* an antiparallel bilayer of MoSi2N4 midway between AbBcBbA BaAcAaB and AbBcBbA CbBaBbC stacking, sites lettered from the bottom, anions in capitals: r2SCAN+rVV10 (remark: not checked against measurements) energy relative to AbBcBbA BaAcAaB stacking 32.98 meV per unit cell, van der Waals gap (distance between facing atomic planes) 3.085 Å
* Co(cyclo[CCHCHCHCH]) adsorbed on Al/Co-terminated CoAl(110): rev-vdW-DF2 (remark: this method missed its lab check) formation energy E_f with respect to solid cobalt and gaseous CH4 and H2 5.94 eV